Calculated properties

A-type actinium oxide (at 8 GPa) was studied in TM, where its calculated bandgap equals 3.60 eV.

Within HISS, La2CoNiO6 in R-3 is found to have an average volume per atom of 11.2 Å³/atom.

Zr<sub>4</sub>SiSn in I422 was studied in DFT (LDA), where its calculated bandgap equals 0.00 eV.

Within DFT-HSE06, Zn<sub>5</sub>S<sub>2</sub>Se<sub>2</sub>Te in R3m is found to have a calculated min. direct gap of 1.239 eV.